First-principles data

## hexagonal GaN, Ir replacing Ga, charge +1, spin 1/2, about Cs symmetry, nucleus: Ga with 4 N at 1.93 to 1.94 Å, 3.26 Å from the atom with the most spin, mean of 2 alike
DD-PBE0 on HSE06 geometries results
remark: the isotropic part lacks core polarization
isotropic ⁶⁹Ga hyperfine coupling a: 25.2 MHz
axial ⁶⁹Ga hyperfine coupling b (A∥ = a + 2b): 3.77 MHz

## β-Ga$_{2}$O$_{3}$, Ti–H complex ($\mathrm{Ti_{Ga}}$–$\mathrm{H_{i}}$), charge +1, spin 1/2, on the Ga site with 6 O at a mean 2.00 Å, about C1 symmetry, nucleus: Ga with 4 O at 1.83 to 1.88 Å, 3.46 Å from the atom with the most spin
DD-PBE0 on HSE06 geometries results
remark: rough, as it's sensitive to the k-mesh; the isotropic part lacks core polarization
isotropic ⁶⁹Ga hyperfine coupling a: 16.0 MHz
axial ⁶⁹Ga hyperfine coupling b (A∥ = a + 2b): 0.74 MHz

## cubic GaAs, O–Si complex ($\mathrm{O_{As}}$–$\mathrm{Si_{Ga}}$), charge +1, spin 1/2, about C1 symmetry, nucleus: Ga with 4 As at 2.45 to 2.47 Å, 4.09 Å from the atom with the most spin
PBEsol on HSE06 geometries results
remark: this charge is never the stable one; the isotropic part lacks core polarization
isotropic ⁶⁹Ga hyperfine coupling a: 101 MHz
axial ⁶⁹Ga hyperfine coupling b (A∥ = a + 2b): 3.99 MHz